Simulation summary

Within r²SCAN+U+rVV10, orthorhombic TlVHBr2 in Pmn21 is found to have a total magnetic moment per atom of 0.00 μB/atom.
Within DFT (PBE), orthorhombic CsLaAlAsTe2 in Cmcm is found to have a total magnetic moment per atom of 0.00 μB/atom.
layered LiCrO2 in R-3m was studied in r²SCANh, where its total magnetic moment per atom equals 0.00 μB/atom.
Within DFT (r2SCAN), cubic Hf3ZrC4 in Pm-3m is found to have a total magnetic moment per atom of 0.00 μB/atom.
Within DFT (PBE), Gd3Si5B in P-62m is found to have a total magnetic moment per atom of 0.00 μB/atom.
tetragonal NdZnSbO in P4/nmm was studied in DFT (r2SCAN) (remark: 4f moments left out), where its total magnetic moment per atom equals 0.00 μB/atom.
Within DFT (r2SCAN), orthorhombic LuRuGe in Pnma is found to have a total magnetic moment per atom of 0.00 μB/atom.
K2Ta3Se9 in Cm was studied in DFT (r2SCAN), where its total magnetic moment per atom equals 0.00 μB/atom.
triclinic PbSn2F6 in P-1 was studied in DFT (r2SCAN), where its total magnetic moment per atom equals 0.00 μB/atom.
ScSBr in P3m1 was studied in r²SCAN+rVV10, where its total magnetic moment per atom equals 0.00 μB/atom.
Within DFT (r2SCAN), TlInTe2 in I-4m2 is found to have a total magnetic moment per atom of 0.00 μB/atom.
triclinic La6NiI10 in P-1 was studied in r²SCAN+rVV10, where its total magnetic moment per atom equals 0.00 μB/atom.
Within r²SCAN+rVV10, rhombohedral CaPb2Br6 in R-3m is found to have a total magnetic moment per atom of 0.00 μB/atom.
rhombohedral titanium(III) bromide in R-3c was studied in r²SCAN+rVV10, where its total magnetic moment per atom equals 0.00 μB/atom.
Within DFT (r2SCAN), Li2BaRh2 in I4/mmm is found to have a total magnetic moment per atom of 0.23 μB/atom.
monoclinic FeCrO2(OH)2 in Cc was studied in r²SCAN+U, where its total magnetic moment per atom equals 0.00 μB/atom.
Within DFT (r2SCAN), triclinic Na4NiO4 in P-1 is found to have a total magnetic moment per atom of 0.00 μB/atom.
GaSeI in Pca21 was studied in r²SCAN+D4, where its total magnetic moment per atom equals 0.00 μB/atom.
Within DFT (r2SCAN), tetragonal Mn4FeH in I4/mmm (remark: the magnetic order is undecided) is found to have a total magnetic moment per atom of 0.51 μB/atom.
tetragonal Rb2FeVF6 in I4/mmm was studied in DFT (r2SCAN), where its total magnetic moment per atom equals 0.10 μB/atom.
Within r²SCANh, monoclinic AgCuS4 in P2/m is found to have a total magnetic moment per atom of 0.00 μB/atom.
Within r²SCAN+U, triclinic GdCdAlTiO6 in P-1 is found to have a total magnetic moment per atom of 0.00 μB/atom.
tetragonal GdWRu4Si3 in P4/nmm was studied in DFT (r2SCAN), where its total magnetic moment per atom equals 0.00 μB/atom.
monoclinic Y3SiTe6 in P2/m was studied in r²SCAN+rVV10, where its total magnetic moment per atom equals 0.00 μB/atom.